Crystal & System & Method & Remark & Static relative permittivity ε$_{r}$ normal to c at constant strain & Static dielectric constant along c at fixed strain \\
\hline
GaN (wurtzite), O content 12.5% of anion sites, compensating cation vacancies 4.17% of cation sites & stress-free, Ga46N42O6 cell & PBEsol & not checked against measurements & 9.76 & 11.10 \\